{"compound": "initially clean Al(111) with 1.2 Br atoms added per nm²", "system": "recoil ejection of Br from the surface, T = 0 K, cell area A = 0.83 nm², outward recoil ⊥ surface, outermost Br bound to 1 surface Al", "method": "DFT-r2SCAN", "remark": "this method missed its lab check on differences between elements' cohesive energies", "unrelaxed removal energy of neutral Br (all atoms fixed) [eV]": 3.07}
{"compound": "wz-AlN:Be,Hf with 12.5% Be and 12.5% Hf as percentages of all cation sites", "system": "zero stress, one Al36Be6Hf6N48 SQS supercell, coherent switching path through the planar layered-hexagonal structure", "method": "DFT-PBEsol", "remark": "the same calculation in r2SCAN+rVV10 missed its lab check; real films switch at far lower fields", "theoretical intrinsic coercivity from the steepest slope of the polarization-reversal path, forward [MV/cm]": 16.6, "homogeneous-switching coercive field from the path's steepest slope, backward [MV/cm]": 16.8}
{"compound": "adsorbate-free Pt(111)", "system": "surface Pt atom (bonded to 9 Pt, and to Cl and Mo of the adsorbate; 0.1 Å above the adsorbate-free surface's top heavy atom) beside intact adsorbed MoO2Cl2, surface concentration Γ = 0.94 nm⁻²", "method": "PBEsol ΔSCF on r2SCAN+rVV10 geometries", "remark": "its lab check passed, but had no case like this; partly dissociated, with a bond stretched by over 18%", "Pt 4f7/2 BE (vs. EF, one-point calibration to experiment) [eV]": 70.93, "Pt 4f7/2 BE shift from the substrate signal [eV]": -0.14}
{"compound": "Hf1 O4 Zr1", "space_group": "No. 7", "system": "(C_{O}–Mg_{Hf}) defect complex, polar orthorhombic phase, Hf and Zr in alternate (001) planes, charge +1, spin 1/2, on the O site with 2 Hf and 1 Zr at a mean 2.11 Å, about C1 symmetry, nucleus: O with 1 C at 1.41 Å, 2 Zr at 2.17 to 2.34 Å and 1 Mg at 2.31 Å, 1.41 Å from the atom with the most spin", "method": "DD-PBE0 on HSE06 geometries", "remark": "this charge is never the stable one", "isotropic ¹⁷O hyperfine constant A_iso [MHz]": -10.6, "anisotropic ¹⁷O hyperfine coupling constant b (A∥ = a + 2b) [MHz]": -13.8, "¹⁷O quadrupole coupling constant [MHz]": -7.59, "spin-up minus spin-down electron count in the atom's Voronoi cell [electrons]": 0.080}
{"compound": "tetragonal SrTiO3", "space_group": "No. 140", "system": "Zn_{Ti} defect, spin-polarized, total moment 1 μB at charge state -1 and 0 μB at charge state -2", "method": "DFT-HSE06", "remark": "one charge is never the lowest (negative U); depends on the cell's size; may include a distortion of the host itself", "offset ΔQ of the potential energy curve minima for charge states -1 and -2 [amu^½ Å]": 3.32, "largest atom displacement on changing charge state, -1/-2 [Å]": 0.30}
{"compound": "diamond cubic Si", "system": "B_{i} defect, [defect] = 1×10²⁰ cm⁻³, q = -1, ignoring scattering from mobile carriers", "method": "HSE06 (partly with r2SCAN force constants) + T-matrix and Boltzmann transport", "remark": "the same calculation in r2SCAN missed its lab check on dopants that give free carriers; rough, as its electronic state depends on the k-points", "κ_lat at 300 K with boundary scattering (L = 20 nm) [W/(m K)]": 12.6, "κ_lat at 300 K with boundary scattering (L = 100 nm) [W/(m K)]": 23.2, "κ_lat at 300 K with boundary scattering (L = 1000 nm) [W/(m K)]": 36.9}
{"compound": "amorphous SiO2 with 4.1 OH per nm²", "system": "band of the bend of OH bonded to Hf and Si (the higher in wavenumber of 2 such; one mode per cell) at the reacting site before the step (O)2HfCl2* + H2O → (O)2HfCl(OH)* + HCl (earlier: HfCl4 binds at O-H and loses Cl as HCl, then the grafted group loses Cl as HCl to another O-H), 1.5 nm² cell", "method": "HSE06-D3(BJ)", "remark": "not checked against measurements; one small patch, and a learned potential made the glass", "surface-normal component of the infrared intensity per cell [km/mol]": 63}
{"compound": "4H-SiC", "system": "(Ga_{Si}–Si_{C}) defect complex, 4H polytype, charge 0, spin 1/2, on the hexagonal site of Si and the quasi-cubic site of C, about Cs symmetry, nucleus: Si with 3 Si at 2.15 to 2.16 Å and 1 Ga at 2.29 Å, part of the defect and with the most spin", "method": "DFT-HSE06", "remark": "the isotropic part lacks core polarization", "²⁹Si HFC Axx (principal value of smallest magnitude) [MHz]": 12.7, "middle principal silicon-29 HFC value by magnitude [MHz]": 13.8, "largest-magnitude principal component of A(²⁹Si) [MHz]": -155}
{"compound": "Cl substituting for Al at the coincidence interface of Al3Sc(111) with N-terminated wurtzite AlN(000-1)", "system": "one solute atom per 1.16 nm², matched at 4:13 surface cells, rotated by 13.9°, AlN strained by 3.2% and 3.2%", "method": "DFT-PBEsol", "remark": "the same calculation in r2SCAN missed its lab check; an idealized interface, with no sites tried inside the AlN; the conductor would break within itself first; the fracture surfaces are metastable", "solute-induced change in the work of separation per solute atom in the Rice-Wang model, solute on the Al3Sc side after fracture (negative = embrittling) [eV]": -2.07}
{"compound": "monoclinic ZrO2", "space_group": "P21/c", "system": "N on O's site next to Y on Zr's site, in its lowest form at each charge", "method": "DFT-r2SCAN", "remark": "the supercell may bias an open shell's anisotropy; not checked against measurements", "lowest principal elastic dipole moment at charge +3 and EF = Ev (positive sign: defect expands the lattice) [eV]": 10.4, "elastic dipole P_mid (intermediate eigenvalue, positive for outward expansion of the crystal), charge +3, EF = VBM [eV]": 12.8, "largest eigenvalue of the defect force-dipole tensor at charge +3, with the Fermi level at the valence band edge (positive when the defect expands the lattice) [eV]": 21.0}
{"compound": "freestanding (100)-oriented cubic fluorite CeO2 (Fm-3m) film 6 cation layers thick", "system": "with 1 adsorbed HCl per face in a 29 Å² surface unit cell", "method": "r2SCAN+rVV10", "remark": "the same calculation in HSE06 missed its lab check; sensitive to the arrangement of H; the k-mesh can miss a band edge", "IE from the bulk valence band edge (two-face mean) [eV]": 8.22}
{"compound": "second transition state in the aqueous cleavage of the Si-N bond of Si(NH2)2-NH in the ring Si(NH2)2NH(SiH2NH)3 (a cluster model of silicon nitride) by acid hydrolysis with H3O⁺", "system": "3 further explicit waters, etchant at 1 mol/L, associative path; at this point: H transfer", "method": "ωB97M-V/SMD//B3LYP-D4", "bond order (Wiberg) of the Si–N linkage to the departing fragment": 0.74, "IAO atomic charge at the Si centre [e]": 1.71, "intrinsic atomic orbital (IAO) charge of the departing nitrogen [e]": -1.18}
{"compound": "aqueous speciation reaction [WO(C6H4O2)(C6H5O2)(OH)] + C6H6O2 = [WO(C6H4O2)(C6H5O2)2] + H2O", "system": "ligand, in any protonation state: catecholate", "method": "ωB97M-V/SMD//B3LYP-D4 with 12 explicit outer waters", "remark": "not checked against measurements, and ωB97M-V/SMD's mean absolute error on binding constants is 2.5 log units", "logarithm of the equilibrium constant (log_10 K) at 25 °C": -5.0, "standard Gibbs free energy change for the reaction at 25 °C [kJ mol⁻¹]": 28.3}
{"compound": "amorphous phase of In-Ga-Zn-O with 4:1:1 cation stoichiometry", "system": "O atom (bonded to 4 In; 2.90 Å from the defect) at an O vacancy holding one H (charge -1; as H on metal; the missing O was bonded to 4 In; nearest metals In at 1.6 Å, In at 2.0 Å, In at 2.3 Å, In at 2.7 Å and In at 3.8 Å)", "method": "DFT-r2SCAN", "remark": "such values missed their lab check; a learned potential made the glass; it may ionize in a larger cell; metals trap two of the electrons, and in HSE06 such forms are almost never as stable as charge +1", "¹⁷O quadrupolar coupling constant C_Q [MHz]": -2.72, "EFG asymmetry parameter η": 0.13}
{"compound": "amorphous Ga-Zn-O with Ga:Zn = 1:5", "system": "O atom (bonded to 4 Zn; 3.09 Å from the defect) at interstitial H (charge -1; as H on metal; nearest metals Zn at 1.6 Å, Ga at 2.6 Å, Zn at 2.7 Å, Zn at 3.0 Å and Ga at 3.0 Å)", "method": "DFT-r2SCAN", "remark": "not checked against measurements; a learned potential made the glass; usually not the lowest form at this charge; includes a lasting rearrangement of the glass; without the cell's charged background, about 0.2 eV higher per unit of positive charge; with the core hole its sign may differ", "initial-state ΔBE(O 1s) vs. the O mean in the defect-free film [eV]": -0.04, "initial-state O 1s core-level binding energy shift relative to the same atom in the defect-free structure [eV]": -0.22}
{"compound": "nitrogen vacancy near the interface of (0001)-oriented GaN with Al2SiO5", "system": "depth 1.5 Å in GaN, interface 1 = Ga-polar (0001) GaN meeting Al2SiO5, 4 Ga nearest neighbours", "method": "TASK", "remark": "one site in one model; one charge is only metastable; a charge may be bound only by the small cell; the same calculation in HSE06 missed its lab check", "(-1/-2) charge transition level above the VBM of GaN [eV]": 4.16, "(-2/-3) charge transition level above the VBM of GaN [eV]": 3.96}